Computed values

crystal	symmetry	case	functional	remark	surface energy [J/m²]
Si$_{3}$CGe$_{2}$ (100) surface	I-4m2	9.1 Å film	LDA	doubtful: it includes the strain energy of another functional's geometry	1.17